First-principles data

| formula | case | functional | remark | isotropic ³¹P hyperfine coupling a [MHz] | axial ³¹P hyperfine coupling b (A∥ = a + 2b) [MHz] |
|---|---|---|---|---|---|
| zinc-blende GaP | lithium substituting for gallium (Li_Ga), charge -1, spin 1/2, about C3v symmetry, nucleus: P with 3 Ga at 2.31 to 2.33 Å and 1 Li at 2.33 Å, 3.94 Å from the atom with the most spin, mean of 3 alike | r2SCAN on HSE06 geometries | the isotropic part lacks core polarization | 27.3 | 13.4 |